Relaxed structures from a DFT study of randomly placed As atoms on Mo sites in Mo (Im-3m); 3.0 per 100 lattice sites

They can include metastable forms, forms that only their symmetry keeps from distorting, and reference structures, such as a clean host or a free molecule. Many lattices were held, and may come from another functional. Learned potentials proposed many of the starting structures, and made any amorphous part.

A periodic cell (6 As and 194 Mo atoms), relaxed in PBEsol with the lattice free:
200
Lattice="-3.116 -6.2338 -12.4729 3.1151 -12.4767 6.2413 -14.045 -1.5639 4.6859" pbc="T T T"
Mo -3.115 -6.235 -12.471
Mo -4.685 -7.805 -10.909
Mo -6.25 -9.356 -9.351
Mo -3.111 -6.236 -9.357
Mo -3.128 -9.356 -9.346
Mo -6.24 -6.231 -9.346
Mo -1.567 -14.033 -7.791
Mo -7.809 -10.906 -7.795
Mo -4.688 -10.917 -7.796
Mo -1.553 -10.913 -7.805
Mo -14.05 -7.805 -7.772
Mo -10.93 -7.816 -7.776
Mo -7.808 -7.792 -7.795
Mo -4.69 -7.8 -7.793
Mo -1.562 -7.789 -7.786
Mo -4.684 -4.676 -7.791
Mo -6.238 -15.587 -6.234
Mo -3.12 -15.589 -6.234
Mo -12.488 -12.484 -6.211
Mo -9.377 -12.483 -6.241
Mo -6.238 -12.485 -6.23
Mo -3.114 -12.475 -6.226
Mo -15.611 -9.361 -6.211
Mo -12.493 -9.351 -6.228
Mo -3.124 -9.36 -6.231
Mo -9.381 -9.348 -6.243
Mo -6.242 -9.346 -6.244
Mo -12.485 -6.243 -6.235
Mo -9.372 -6.244 -6.242
Mo -6.255 -6.236 -6.232
Mo -3.127 -6.244 -6.233
Mo -1.553 -17.16 -4.673
Mo -7.793 -17.132 -4.69
Mo -4.672 -17.142 -4.673
Mo -14.039 -14.043 -4.659
Mo -10.921 -14.042 -4.675
Mo -7.798 -14.046 -4.665
Mo -4.679 -14.033 -4.677
Mo -1.55 -14.031 -4.667
Mo -14.033 -10.917 -4.665
Mo -10.92 -10.922 -4.662
As -7.808 -10.917 -4.673
Mo -4.685 -10.909 -4.661
Mo -1.573 -10.909 -4.674
Mo -14.04 -7.801 -4.667
Mo -10.917 -7.796 -4.674
Mo -7.799 -7.796 -4.668
Mo -4.675 -7.788 -4.675
Mo -1.558 -7.791 -4.665
Mo -7.797 -4.676 -4.672
Mo -4.681 -4.675 -4.668
Mo -1.556 -4.674 -4.684
Mo -9.353 -18.697 -3.13
Mo -6.236 -18.685 -3.113
Mo -12.487 -15.601 -3.115
Mo -9.371 -15.604 -3.106
Mo -6.244 -15.588 -3.11
Mo -3.128 -15.585 -3.109
Mo 0 -15.592 -3.113
Mo -12.481 -12.486 -3.101
Mo -9.372 -12.486 -3.105
Mo -6.241 -12.489 -3.098
Mo -3.122 -12.475 -3.109
Mo -0.005 -12.47 -3.114
Mo -12.485 -9.366 -3.123
Mo -3.116 -9.354 -3.111
Mo -9.375 -9.34 -3.101
Mo -6.236 -9.348 -3.106
Mo -15.602 -6.237 -3.119
Mo -12.483 -6.247 -3.098
Mo -9.37 -6.227 -3.123
Mo -6.252 -6.232 -3.104
Mo -3.128 -6.244 -3.115
Mo -6.239 -3.125 -3.117
Mo -3.123 -3.116 -3.116
Mo -14.035 -17.161 -1.551
Mo -10.922 -17.169 -1.565
Mo -7.79 -17.165 -1.561
Mo -4.689 -17.156 -1.559
Mo -10.918 -14.029 -1.565
Mo -7.79 -14.031 -1.554
Mo -4.684 -14.04 -1.559
Mo -1.571 -14.033 -1.551
Mo -7.802 -10.918 -1.562
Mo -1.552 -10.92 -1.56
Mo -14.039 -7.805 -1.563
Mo -10.91 -7.795 -1.557
Mo -4.685 -7.796 -1.564
Mo -1.573 -7.807 -1.551
Mo -14.031 -4.682 -1.553
Mo -4.68 -4.671 -1.551
Mo -1.569 -4.685 -1.555
Mo -1.553 -1.556 -1.56
Mo -14.037 -14.037 -1.547
Mo -14.041 -10.924 -1.549
Mo -10.922 -10.913 -1.549
Mo -4.679 -10.919 -1.545
Mo -7.801 -7.797 -1.541
Mo -10.908 -4.671 -1.547
Mo -7.801 -4.68 -1.549
Mo -12.481 -18.729 0.01
Mo -12.481 -15.604 0.017
As -9.357 -15.595 0.007
Mo -6.254 -15.604 0.006
Mo -3.133 -15.598 0.012
Mo 0.006 -15.594 0.007
Mo -12.487 -12.475 0.01
Mo -9.369 -12.479 0.011
Mo -6.255 -12.483 0.006
Mo -3.12 -12.483 -0.004
Mo 0.005 -12.473 -0.004
Mo -12.482 -9.357 0.004
Mo -9.372 -9.362 0.006
Mo -0.001 -9.353 0.003
Mo -6.264 -9.334 0
Mo -3.121 -9.344 -0.004
Mo -12.479 -6.233 0.017
Mo -9.365 -6.242 -0.003
Mo -6.252 -6.228 0.01
Mo -3.133 -6.232 0.011
Mo -0.015 -6.249 0.016
Mo -9.356 -3.112 -0.016
Mo -6.23 -3.116 -0.019
Mo -3.121 -3.118 0.006
Mo -0.017 -3.118 0.014
Mo -4.672 -1.56 1.55
As -7.72 -1.472 1.484
Mo -10.925 -17.172 1.573
Mo -7.792 -17.167 1.586
Mo -10.928 -14.027 1.574
Mo -7.793 -14.028 1.578
Mo -4.68 -14.03 1.571
Mo -1.554 -14.041 1.561
Mo 1.566 -14.038 1.569
Mo -14.043 -10.924 1.569
Mo -10.906 -10.916 1.568
Mo -7.798 -10.909 1.559
As -4.692 -10.916 1.566
Mo -1.561 -10.912 1.563
Mo -14.05 -7.808 1.561
Mo -10.91 -7.813 1.554
Mo -7.802 -7.788 1.57
Mo -4.684 -7.795 1.561
Mo -1.561 -7.787 1.563
Mo -14.051 -4.675 1.554
Mo -10.93 -4.69 1.554
Mo -7.82 -4.69 1.579
Mo -4.69 -4.693 1.577
Mo -1.574 -4.679 1.565
Mo -12.491 -15.593 3.143
Mo -9.363 -15.594 3.13
Mo -6.249 -15.597 3.137
Mo -12.479 -12.468 3.125
Mo -9.362 -12.475 3.138
Mo -6.259 -12.483 3.124
Mo -3.118 -12.486 3.126
Mo 0.004 -12.481 3.119
Mo -12.493 -9.366 3.126
Mo 0.007 -9.358 3.12
Mo -9.373 -9.348 3.121
Mo -6.265 -9.346 3.135
Mo -3.117 -9.345 3.133
As -12.481 -6.243 3.129
Mo -9.369 -6.248 3.128
Mo -6.269 -6.232 3.124
Mo -3.133 -6.236 3.123
Mo -0.013 -6.244 3.13
Mo -12.489 -3.125 3.133
Mo -6.235 -3.104 3.104
As -9.45 -3.217 3.211
Mo -10.914 -14.038 4.69
Mo -7.793 -14.03 4.686
Mo -4.675 -14.029 4.676
Mo -1.556 -14.027 4.668
Mo -10.919 -10.925 4.685
Mo -7.798 -10.916 4.693
Mo -4.677 -10.899 4.671
Mo -1.55 -10.902 4.68
Mo 1.566 -10.919 4.683
Mo -10.912 -7.818 4.699
Mo -7.794 -7.809 4.693
Mo -4.688 -7.784 4.683
Mo -1.571 -7.794 4.678
Mo -10.95 -4.709 4.728
Mo -7.806 -4.703 4.705
Mo -9.367 -15.598 6.237
Mo -12.485 -12.489 6.246
Mo -6.244 -12.462 6.224
Mo 0.003 -12.474 6.235
Mo -3.096 -12.443 6.217
Mo -12.487 -9.366 6.249
Mo -9.366 -9.365 6.241
Mo -9.358 -12.481 6.256
Mo -6.256 -9.352 6.253
Mo -12.501 -6.252 6.254
Mo -10.918 -14.041 7.798
Mo -7.811 -14.049 7.815
Mo -10.909 -10.927 7.807
Mo -7.795 -10.927 7.806
Mo -9.361 -12.494 9.373

A periodic cell (6 As and 194 Mo atoms), relaxed in PBEsol with the lattice free:
200
Lattice="0.0131 -6.2402 -12.4783 -12.4747 -6.2278 3.1265 -6.2443 12.4797 -6.2323" pbc="T T T"
Mo -7.795 4.67 -17.159
Mo -15.586 0.014 -15.586
Mo -12.47 0.019 -15.571
Mo -9.354 0.012 -15.578
Mo -12.473 3.126 -15.586
Mo -9.351 3.119 -15.584
Mo -6.23 3.12 -15.593
As -6.231 6.238 -15.58
Mo -17.134 -1.563 -14.034
As -4.675 -1.555 -14.047
Mo -14.022 -1.55 -14.019
Mo -10.905 -1.544 -14.023
Mo -7.787 -1.549 -14.029
Mo -17.147 1.581 -14.036
Mo -14.031 1.579 -14.022
Mo -10.911 1.566 -14.016
Mo -7.791 1.564 -14.013
Mo -4.659 1.56 -14.033
Mo -10.917 4.682 -14.015
Mo -7.801 4.671 -14.016
Mo -4.66 4.657 -14.013
Mo -15.573 -6.22 -12.468
Mo -15.584 -3.109 -12.465
Mo -12.471 -3.116 -12.47
Mo -9.352 -3.115 -12.486
Mo -6.231 -3.133 -12.473
Mo -3.093 -3.135 -12.475
Mo -15.586 0.006 -12.465
Mo -12.476 -0.001 -12.455
Mo -9.351 0.013 -12.473
Mo -6.236 0.002 -12.477
Mo -3.101 0.009 -12.471
Mo -15.586 3.13 -12.461
Mo -12.465 3.127 -12.46
Mo -9.347 3.13 -12.468
Mo -6.232 3.114 -12.476
Mo -9.356 6.243 -12.464
Mo -6.228 6.232 -12.458
Mo -14.025 -7.788 -10.909
Mo -10.919 -7.792 -10.921
Mo -7.781 -7.792 -10.92
Mo -4.666 -7.796 -10.914
Mo -14.023 -4.666 -10.927
Mo -10.911 -4.68 -10.927
Mo -7.774 -4.684 -10.934
Mo -4.666 -4.678 -10.918
Mo -1.561 -4.669 -10.928
Mo -14.025 -1.552 -10.907
Mo -7.788 -1.559 -10.926
Mo -4.658 -1.562 -10.938
Mo -10.918 -1.54 -10.918
Mo -17.143 1.58 -10.896
Mo -14.026 1.568 -10.887
Mo -10.909 1.562 -10.9
Mo -7.784 1.555 -10.926
Mo -4.665 1.567 -10.922
Mo -14.026 4.69 -10.903
Mo -10.901 4.673 -10.894
Mo -7.785 4.67 -10.905
Mo -4.67 4.675 -10.898
Mo -7.796 7.795 -10.904
Mo -12.457 -9.347 -9.354
Mo -12.466 -6.229 -9.357
Mo -9.349 -6.236 -9.352
Mo -6.212 -6.236 -9.361
Mo -3.106 -6.239 -9.359
Mo -12.475 -3.103 -9.351
As -9.345 -3.115 -9.367
Mo -6.224 -3.125 -9.362
Mo -3.121 -3.12 -9.358
Mo -15.575 0.011 -9.351
Mo -9.342 -0.002 -9.369
Mo -6.201 -0.03 -9.38
Mo -3.1 -0.003 -9.363
Mo -9.353 3.105 -9.371
Mo -6.213 3.119 -9.375
Mo -6.245 6.231 -9.353
Mo -6.241 9.352 -9.352
Mo -9.347 -9.343 -9.347
Mo -15.577 -3.101 -9.349
Mo -12.456 0.018 -9.34
Mo -18.708 3.131 -9.341
Mo -15.595 3.126 -9.348
Mo -12.478 3.133 -9.345
Mo -12.467 6.243 -9.346
Mo -9.355 6.243 -9.348
As -7.699 1.478 -7.877
Mo -14.022 -7.787 -7.789
Mo -10.904 -7.786 -7.794
Mo -7.788 -7.79 -7.792
Mo -14.031 -4.676 -7.79
Mo -10.921 -4.673 -7.782
Mo -7.773 -4.673 -7.793
Mo -4.669 -4.681 -7.794
Mo -1.562 -4.671 -7.791
Mo -14.034 -1.552 -7.79
Mo -7.788 -1.566 -7.79
Mo -4.665 -1.569 -7.814
Mo -1.558 -1.557 -7.795
Mo -10.916 -1.539 -7.788
Mo -17.149 1.569 -7.784
Mo -14.027 1.566 -7.788
Mo -10.929 1.589 -7.77
Mo -4.669 1.556 -7.799
Mo -17.152 4.688 -7.782
Mo -14.037 4.694 -7.782
Mo -10.935 4.698 -7.782
Mo -7.806 4.707 -7.779
Mo -4.68 4.677 -7.784
Mo -10.922 7.801 -7.791
Mo -7.786 7.799 -7.787
Mo -4.683 7.797 -7.793
Mo -9.337 -0.014 -6.254
Mo -6.218 3.111 -6.254
Mo -12.465 -9.342 -6.234
Mo -12.468 -6.232 -6.244
Mo -9.351 -6.232 -6.23
Mo -6.234 -6.228 -6.236
Mo -15.583 -3.112 -6.236
Mo -12.464 -3.108 -6.229
Mo -9.35 -3.109 -6.234
Mo -6.22 -3.118 -6.241
Mo -3.108 -3.118 -6.24
Mo -15.605 -0.002 -6.24
Mo -12.464 0.006 -6.234
Mo -6.219 -0.018 -6.238
Mo -3.115 -0.003 -6.241
Mo -15.597 3.138 -6.235
Mo -12.484 3.13 -6.232
Mo -3.124 3.118 -6.237
Mo -6.246 6.237 -6.231
Mo -15.601 6.25 -6.227
Mo -12.487 6.256 -6.225
Mo -9.359 6.253 -6.222
Mo -9.36 9.357 -6.23
Mo -6.247 9.35 -6.232
As -9.44 3.214 -6.145
Mo -10.906 -7.782 -4.669
Mo -14.041 -4.657 -4.67
Mo -10.917 -4.662 -4.67
Mo -7.795 -4.665 -4.677
Mo -4.67 -4.678 -4.679
Mo -1.557 -1.559 -4.675
Mo -14.03 -1.55 -4.674
Mo -10.91 -1.541 -4.683
Mo -7.796 -1.545 -4.679
Mo -4.685 -1.549 -4.683
As -14.04 1.564 -4.657
Mo -10.92 1.573 -4.651
Mo -7.822 1.577 -4.652
Mo -4.681 1.569 -4.678
Mo -1.567 1.562 -4.677
Mo -17.16 4.691 -4.668
Mo -14.047 4.701 -4.657
Mo -7.803 4.701 -4.652
Mo -4.69 4.68 -4.682
Mo -14.05 7.803 -4.663
Mo -10.923 7.814 -4.662
Mo -7.8 7.803 -4.662
Mo -4.683 7.792 -4.676
Mo -10.95 4.715 -4.637
Mo -12.473 -6.227 -3.125
Mo -9.346 -6.238 -3.113
Mo -12.482 -3.109 -3.109
Mo -9.359 -3.109 -3.128
Mo -6.233 -3.112 -3.119
Mo -3.109 -3.122 -3.117
Mo -15.61 0.003 -3.104
Mo -12.459 0.003 -3.103
Mo -9.355 0.009 -3.119
Mo -6.251 0.007 -3.126
Mo -3.126 -0.003 -3.124
Mo -15.614 3.142 -3.089
Mo -12.479 3.139 -3.098
Mo -9.365 3.134 -3.091
Mo -6.256 3.114 -3.126
Mo -3.114 3.109 -3.131
Mo -6.255 6.262 -3.125
Mo -10.922 -4.668 -1.554
Mo -7.796 -4.666 -1.557
Mo -14.049 -1.552 -1.554
Mo -4.671 -1.553 -1.557
Mo -1.558 -1.563 -1.559
Mo -10.922 -1.545 -1.569
Mo -7.802 -1.548 -1.565
Mo -10.925 1.569 -1.551
Mo -7.799 1.563 -1.567
Mo -4.684 1.56 -1.558
Mo -1.561 1.558 -1.563
Mo -14.038 1.571 -1.548
Mo -12.475 -6.229 0.015
Mo -12.474 -3.104 0.004
Mo -9.358 -3.114 0.011
Mo -6.235 -3.11 0.004
Mo -12.468 0.013 0.007
Mo -9.36 0.007 -0.004
Mo -6.246 0.002 -0.005
Mo -3.129 -0.005 -0.002
Mo -0.003 -0.002 0.002
Mo -10.919 -4.665 1.563

A periodic cell (6 As and 194 Mo atoms), relaxed in PBEsol with the lattice free:
200
Lattice="0.0005 12.4763 6.2377 0.0017 6.2394 -12.4777 -15.5944 -0.0014 0.0014" pbc="T T T"
Mo -12.48 6.241 -12.472
Mo -14.036 7.796 -10.931
Mo -10.911 7.793 -10.926
Mo -7.791 7.789 -10.931
Mo -4.677 7.801 -10.922
Mo -1.556 7.813 -10.922
Mo -15.59 6.244 -9.356
Mo -12.468 6.236 -9.353
Mo -9.353 6.238 -9.361
Mo -6.238 6.224 -9.355
Mo -3.122 6.239 -9.359
Mo -3.119 9.344 -9.366
Mo -15.591 9.357 -9.351
Mo -12.474 9.356 -9.352
Mo -9.352 9.359 -9.351
Mo -6.235 9.353 -9.353
Mo -12.472 12.474 -9.358
Mo -9.351 12.477 -9.356
Mo -15.584 12.471 -9.349
Mo -6.239 12.478 -9.344
Mo -3.127 12.471 -9.346
Mo -14.036 4.671 -7.791
Mo -10.92 4.682 -7.811
Mo -7.784 4.689 -7.804
Mo -4.679 4.688 -7.791
Mo -1.549 4.684 -7.792
Mo -14.032 7.795 -7.802
Mo -10.915 7.792 -7.805
Mo -7.794 7.797 -7.803
Mo -4.678 7.802 -7.797
Mo -1.558 7.796 -7.797
Mo -14.036 10.923 -7.805
Mo -10.916 10.913 -7.793
Mo -7.796 10.92 -7.804
Mo -4.673 10.918 -7.807
Mo -1.564 10.917 -7.795
Mo -14.03 14.041 -7.794
Mo -10.911 14.03 -7.787
Mo -7.797 14.042 -7.797
Mo -4.682 14.039 -7.798
Mo -1.555 14.04 -7.804
Mo -6.233 15.605 -6.252
Mo -6.242 3.119 -6.24
Mo -12.483 6.231 -6.235
Mo -9.342 6.235 -6.238
Mo -6.225 6.228 -6.239
Mo -3.118 6.243 -6.237
Mo -0.008 6.231 -6.239
Mo -9.351 9.346 -6.227
Mo -6.234 9.345 -6.233
Mo -12.47 9.356 -6.229
Mo -3.123 9.364 -6.234
Mo -0.007 9.353 -6.235
Mo -12.478 12.48 -6.238
Mo -9.353 12.475 -6.238
Mo -6.231 12.478 -6.23
Mo -3.12 12.474 -6.236
Mo -0.005 12.478 -6.231
Mo -12.474 15.593 -6.239
Mo -9.348 15.591 -6.225
Mo -3.121 15.595 -6.234
Mo 0.002 15.603 -6.245
Mo -9.34 18.712 -6.239
Mo -14.037 4.681 -4.675
Mo -10.922 4.674 -4.67
Mo -7.783 4.689 -4.675
Mo -4.683 4.69 -4.678
Mo -1.547 4.693 -4.682
Mo -14.033 7.793 -4.671
Mo -10.914 7.8 -4.68
Mo -7.795 7.797 -4.673
Mo -4.679 7.795 -4.681
Mo -1.561 7.807 -4.666
Mo -14.04 10.917 -4.679
Mo -10.914 10.915 -4.662
Mo -7.804 10.908 -4.686
Mo -4.671 10.907 -4.69
Mo -1.559 10.915 -4.682
Mo -14.027 14.03 -4.676
Mo -10.916 14.033 -4.675
Mo -7.804 14.04 -4.688
Mo -4.681 14.034 -4.7
Mo -1.548 14.029 -4.704
Mo -10.91 17.148 -4.694
Mo -14.03 17.15 -4.68
Mo -7.796 17.153 -4.682
Mo -4.685 17.166 -4.69
Mo -1.547 17.171 -4.692
Mo -12.486 3.112 -3.12
Mo -9.341 3.116 -3.119
Mo -6.235 3.113 -3.121
As -3.115 3.12 -3.114
Mo -0.001 3.113 -3.116
Mo -15.591 6.232 -3.129
Mo -12.474 6.228 -3.119
Mo -9.356 6.236 -3.115
Mo -6.236 6.244 -3.127
Mo -3.122 6.232 -3.12
Mo -15.591 9.356 -3.118
Mo -12.478 9.354 -3.116
Mo -9.357 9.352 -3.117
Mo -6.243 9.355 -3.112
Mo -3.12 9.358 -3.121
Mo -12.46 12.482 -3.12
Mo -9.345 12.474 -3.123
As -6.255 12.499 -3.095
Mo -3.121 12.481 -3.119
Mo -0.008 12.475 -3.108
Mo -12.485 15.597 -3.123
Mo -9.342 15.598 -3.117
Mo -6.227 15.594 -3.127
As -3.115 15.594 -3.125
Mo -0.002 15.599 -3.126
Mo -4.692 1.549 -1.558
Mo -1.545 1.55 -1.552
Mo -14.027 1.555 -1.57
Mo -10.915 1.564 -1.565
Mo -7.8 1.557 -1.569
Mo -14.033 4.683 -1.557
Mo -10.918 4.682 -1.56
Mo -7.795 4.682 -1.558
Mo -1.551 4.694 -1.55
Mo -14.033 7.803 -1.553
Mo -10.913 7.796 -1.562
Mo -7.797 7.795 -1.557
Mo -4.681 7.806 -1.555
Mo -1.557 7.809 -1.554
Mo -14.042 10.92 -1.559
Mo -10.923 10.913 -1.553
Mo -1.56 10.921 -1.56
Mo -14.035 14.024 -1.557
Mo -10.922 14.03 -1.564
Mo -7.795 14.035 -1.556
Mo -1.546 14.029 -1.554
Mo -4.688 4.698 -1.549
Mo -7.806 10.902 -1.549
Mo -4.669 10.911 -1.549
Mo -4.673 14.034 -1.543
Mo -6.234 0.004 -0.003
Mo -15.592 3.112 0.007
Mo -12.478 3.12 0.002
Mo -9.355 3.118 -0.012
Mo -6.234 3.12 0.004
Mo -3.12 3.118 -0.006
Mo -15.588 6.23 -0.01
Mo -12.476 6.232 -0.007
Mo -9.349 6.24 0.001
Mo -6.236 6.241 -0.006
Mo -3.127 6.237 -0.007
Mo -12.481 9.346 -0.011
Mo -9.343 9.359 -0.011
Mo -6.235 9.363 0
Mo -3.133 9.372 -0.009
Mo 0 9.372 -0.014
Mo -12.494 12.48 -0.005
Mo -9.341 12.476 -0.004
Mo -6.226 12.48 -0.005
Mo -3.121 12.475 -0.003
Mo -0.01 12.484 0.001
Mo -15.582 15.59 -0.001
Mo -12.477 15.592 -0.004
As -9.335 15.575 -0.017
Mo -3.134 15.591 -0.002
Mo -14.037 4.676 1.555
Mo -10.916 4.688 1.557
Mo -7.792 4.675 1.553
Mo -4.68 4.68 1.562
Mo -1.559 4.68 1.563
Mo -14.042 7.796 1.566
Mo -10.929 7.804 1.564
Mo -7.783 7.798 1.563
Mo -4.677 7.802 1.562
As -1.566 7.802 1.561
Mo -14.028 10.925 1.56
As -10.914 10.916 1.561
Mo -7.798 10.92 1.565
Mo -4.695 10.922 1.558
Mo -1.551 10.921 1.554
Mo -14.034 14.039 1.553
Mo -10.919 14.03 1.564
Mo -7.792 14.033 1.559
Mo -4.686 14.029 1.553
Mo -1.551 14.018 1.551
Mo -12.484 9.344 3.129
Mo -9.342 9.344 3.128
Mo -15.589 9.364 3.126
Mo -6.238 9.36 3.121
Mo -3.131 9.386 3.14
Mo -12.487 12.481 3.128
Mo -9.35 12.482 3.126
Mo -6.236 12.474 3.104
Mo -3.124 12.482 3.115
Mo 0.001 12.477 3.118
Mo -14.044 10.913 4.68
Mo -10.918 10.918 4.671
Mo -7.787 10.919 4.682
Mo -4.676 10.911 4.677
Mo -1.556 10.923 4.678
Mo -3.118 12.472 6.234
Mo -0.006 12.475 6.236
